Computed values

## Ge3Se4Br4 (1 1 0) [P-42m, No. 111]
r²SCAN+rVV10 results
ionization potential (IP): 6.11 eV

## Li2Y3CoC3 (0 0 1) [P4_2/mmc, No. 131]
PET-MAD results
adsorption energy of intact N2 from a machine-learned potential, with geometries optimized by the same potential: -1.00 eV

## SrPdSnSe2S2 [P4/nbm, No. 125]
r²SCAN results
average volume per atom: 26.7 Å^3/atom

## HgWS2 [P-6m2, No. 187]
r²SCAN results
bulk modulus: 40 GPa

## Pd7Al12 [P3m1, No. 156]
MS2 results
net spin moment: 0.00 μ_B/atom

## La3GaHf5Se3S10 [C2/m, No. 12]
r²SCAN results
bulk modulus: 48 GPa

## La7YBi7IO32 [P1], no spin
r²SCAN results
calculated E_g (direct): 1.00 eV

## VO(SeO3)F [P2_1, No. 4]
r²SCAN+rVV10 results
formation energy from the elements: -1.81 eV/atom

## Ca5Bi3 [P6_3/mcm, No. 193], face: (0 0 1)
r²SCAN+rVV10, with faces that a learned potential relaxed and DFT didn't results
nanoparticle formation energy ΔE_f at a size of 5 nm, using slab models relaxed only with a machine-learned interatomic potential: -0.868 eV/atom

## Ca16Si3Sb2Te7 [P1, No. 1]
HSE results
calculated E_g (direct): 1.71 eV
calculated E_g^SOC: 1.52 eV

## Th4TiN5 [Pmmn, No. 59], dilute O dopant
r²SCAN results
E_sol(O_N): -5.38 eV
E_sol(O_N) at the solubility limit: 0.64 eV
ΔV per O-for-N substitution: -2.0 Å^3

## FePtB [Cmcm, No. 63]
r²SCAN results
average volume per atom: 10.9 Å^3/atom

## phenakite (Be2SiO4)
DD-r²SCANH results
excess of the smallest direct bandgap over the fundamental bandgap at the DD-r2SCANH level: 0.06 eV

## CsCu6O8 [C2/m, No. 12]
r²SCAN results
calculated E_g (direct): 0.20 eV

## RbPtCu5AlAs2 [P3m1, No. 156]
r²SCAN results
average volume per atom: 17.8 Å^3/atom

## Re10OsC3N2 [P-6m2]
r²SCAN results
average volume per atom: 11.6 Å^3/atom